First-principles data

- S solutes at the symmetric Σ11 (332)[1-10] tilt boundary in fcc Cu, interstitial solute, N/A = 3.34 nm⁻²: DFT-r2SCAN nearest-neighbour S–Cu spacing (minimum) 2.30 Å, minimum S–S separation 2.53 Å, QTAIM (Bader) atomic charge of the S solute -0.64 e, segregation-induced normal expansion of the grain boundary, relative to the undecorated boundary 0.38 Å
- surface reaction Si3H8_ads → SiH3SiHSiH3_ads + H_ads on C54-type TiSi2(131) terminated by both Si and Ti atoms (axis convention a < b < c): rev-vdW-DF2 (remark: this method missed its lab check; it probably has a faster way to split) activation barrier relative to the adsorbed reactant 0.12 eV, apparent activation barrier, referenced to the gas-phase reactant -2.11 eV
- removal of one chlorine atom from an isolated ZrCl3I molecule to leave ZrCl2I: r2SCAN-D4//ωB97X-D3(BJ) (remark: not checked against measurements) bond dissociation energy (BDE) at 0 K 4.93 eV
- gas-phase NH2⁺ formation via e⁻ + GeF2(NH2)2 → GeF2(NH2) + NH2⁺ + 2e⁻: r2SCAN-D4//ωB97X-D3(BJ) (remark: not checked against measurements) thermochemical reaction threshold ΔE(0 K) 14.59 eV
- an isolated pair of neutral Nb and Hg atoms, lowest electronic state found, relative to the separate atoms: scalar-relativistic MP2 (remark: not checked against measurements) interaction potential at an internuclear distance of 2.4 Å 0.222 eV, interaction potential at an internuclear distance of 2.6 Å -0.253 eV, interaction potential at an internuclear distance of 2.8 Å -0.397 eV
- gas-phase reaction RuCpEt(CO)2 → RuCp(CO)2 + Et: a collision-limit estimate on PBE0-D3(BJ) (remark: not checked against measurements) upper-limit estimate of log10(k∞ / s⁻¹) at T = 200 °C -3.1, upper-limit estimate of log10(k∞ / s⁻¹) at T = 300 °C 1.0, upper-limit estimate of log10(k∞ / s⁻¹) at T = 400 °C 3.8
- aqueous conversion of [Zr(H2O)8]⁴⁺ (square antiprismatic, singlet) to [Zr(H2O)9]⁴⁺ (tricapped trigonal prismatic, singlet), liquid water as the balancing species: PBE0-D3(BJ)/SMD//B3LYP-D4 with no outer waters (remark: not checked against measurements) standard free energy change ΔG° at 25 °C 33.4 kJ mol⁻¹
- gaseous ZnMe(SH)⁺, doublet, cation of: methyl(sulfanyl)zinc: ωB97X-D3(BJ) Zn–C separation 1.919 Å, Zn–S separation 2.362 Å, angle between the Zn–C and Zn–S bonds 180 °
- SiC (P63mc, No. 186), threading edge dislocation (TED), 4H polytype, b = 1/3⟨11-20⟩, line direction [0001], slip plane (1-100), lowest-energy core found, dislocation dipole with core separation 11 Å: DFT-r2SCAN (remark: the same calculation in HSE06 missed its lab check) HOMO position above bulk Ev, both cores considered, bulk bandgap 2.61 eV 0.38 eV, lowest unoccupied level relative to the bulk VBM (over both cores, bulk band gap 2.61 eV) 1.74 eV
- a-In–Ga–Zn–O with cation ratio In:Ga:Zn = 2:1:2, O atom (neighbours Ga at 1.88 Å (which has 4 O), Zn at 1.95 Å (3 O), Zn at 2.23 Å (4 O), In at 2.23 Å (6 O); 2.42 Å from the defect) at an O vacancy (charge +1; the missing O was bonded to 2 In and 2 Zn; nearest metals Zn at 1.8 Å, Zn at 1.9 Å, In at 2.2 Å, In at 2.6 Å and Ga at 3.3 Å): LAK on r2SCAN geometries (remark: a learned potential made the glass; it may ionize in a larger cell; this form is never the stable one in HSE06) s-channel spin population in the atom's projector augmented-wave sphere 0.006 electrons, p contribution to the atom's net spin in its projector augmented-wave (PAW) sphere 0.044 electrons
- amorphous InGaZnO4, O atom (bonded to 1 Ga and 3 Zn; 2.74 Å from the defect) at an O vacancy holding one H (charge +1; as H on metal; the missing O was bonded to 1 In, 1 Ga and 1 Zn; nearest metals Ga at 1.7 Å, Zn at 2.1 Å, In at 2.3 Å, Zn at 2.8 Å and Zn at 3.0 Å): HSE06 on r2SCAN geometries (remark: such values missed their lab check; a learned potential made the glass) electric quadrupole coupling constant C_Q of the O-17 nucleus -2.80 MHz
- free-standing Hf0.5Zr0.5O2 slab (parent phase: polar orthorhombic Pca21, orientation: (011), cation layers: 8), polarization along the c axis, alternating Hf/Zr layers, coverage of 3 H2O per 37 Å² on each surface: LDA on r2SCAN+rVV10 geometries (remark: not checked against measurements; includes the effect of the field from its faces' net charge) slab energy in excess of the bulk crystal and free H2O at 0 K, divided by the total area of both surfaces -0.350 J/m^2, total energy referenced to the bulk monoclinic (P21/c) crystal and isolated H2O molecules at T = 0 K -59.1 meV per cation
- the gas-phase dissociative ionization e⁻ + Si(CF3) → Si⁺ + CF3 + 2 e⁻: r2SCAN-D4//ωB97X-D3(BJ) (remark: not checked against measurements) thermochemical reaction threshold ΔE(0 K) 10.95 eV
- NH3-adsorbed slab of hydroxylated β-Ga2O3(010) with 5.8 terminal OH and 5.8 bridging OH per nm², associative (non-dissociative) adsorption at 0.73 nm⁻²: rev-vdW-DF2//r2SCAN+rVV10 (remark: not checked against measurements) electronic adsorption energy ΔE_ads, exothermic negative -1.04 eV
- amorphous InGaO_x (In/Ga = 1/1), Ga atom (bonded to 4 O; 2.71 Å from the defect) at an O vacancy (charge +2; the missing O was bonded to 2 In and 1 Ga; nearest metals Ga at 2.5 Å, In at 2.5 Å, In at 2.6 Å, Ga at 2.7 Å and In at 3.4 Å): HSE06 on r2SCAN geometries (remark: such values missed their lab check; a learned potential made the glass; the sign means little, as η is near 1) ⁷¹Ga NMR quadrupolar coupling parameter C_Q 14.7 MHz
- a-In–Ga–Zn–O with cation ratio In:Ga:Zn = 2:1:3, In atom (bonded to 5 O at 2.05 to 2.22 Å), defect-free quenched configuration #2: HSE06 on r2SCAN geometries (remark: such values missed their lab check, which had only other elements; a learned potential made the glass) C_Q(¹¹⁵In) -327 MHz